{"formula": "L12 FeNi3", "case": "Pb substituting for Ni (Pb_Ni), site fraction 1/24", "xc": "r²SCAN", "remark": "doubtful", "total spin magnetic moment of the cell [μB]": 40.11}
{"formula": "InGa5P2As4", "sg": "Pm", "xc": "B3LYP", "calculated band gap E_g [eV]": 1.62}
{"formula": "Nb5Te", "sg": "C2/m", "xc": "r2SCAN+D3(BJ)", "mean density of states in a window of roughly ±0.4 eV centred on E_F [states/eV per atom]": 0.700}
{"formula": "Rh3RuZr4", "sg": "Amm2", "xc": "r²SCAN", "bulk modulus K [GPa]": 177}
{"formula": "AlBa2In4Mg3", "sg": "P-4m2", "case": "Pb substituting for In (Pb_In) (site 3 of 3), site fraction 1/16", "xc": "r2SCAN+rVV10+SOC", "mean density of states in a window of roughly ±0.4 eV centred on E_F [states/eV per atom]": 0.395}
{"formula": "ZrS2", "case": "(001) film, about 13 Å thick", "xc": "HSE", "ionization energy [eV]": 6.41}
{"formula": "chalcopyrite CuGaS2", "case": "Rh substituting for Cu (Rh_Cu), site fraction 1/8", "xc": "HSE", "remark": "doubtful: it includes the strain energy of another functional's geometry", "substitutional energy [eV]": 1.63}
{"formula": "Ag3Cs4CuO4", "sg": "Fmm2", "xc": "MACE-MPA-0 (machine-learned potential)", "Hill-averaged shear modulus G_H [GPa]": 7.27, "aggregate Young's modulus Y (VRH) [GPa]": 19.77, "max. Γ phonon freq. (computed cell) [1/cm]": 566.8, "ΔE_mix vs. I4/mmm CsAgO and I4/mmm CsCuO [meV atom⁻¹]": -1.540, "VRH Poisson's ratio": 0.360, "aggregate compressional wave velocity V_P [km/s]": 2.597}